{"compound": "zirconium titanium silicide ZrTiSi", "space_group": "P4/nmm", "method": "DFT-r2SCAN", "density [g/cc]": 5.22, "cohesive energy Ec [eV per atom]": 5.84, "total density of states (TDOS) at EF [per eV per atom]": 0.55}
{"compound": "sodium cobalt oxide Na₂CoO₃", "space_group": "Cmc2₁", "method": "DFT-r2SCAN", "energy of antiparallel relative to parallel spins with identical cell and atomic positions [meV per magnetic atom]": -359.3, "change in the magnetic energy difference (antiparallel minus parallel) per 1% volume increase [meV per magnetic atom]": 2.61, "(V_↑↑ − V_↑↓)/V_↑↓ [%]": 0.92, "ratio of local moment magnitudes in the ferromagnetic state to those in the antiferromagnetic state": 1.06}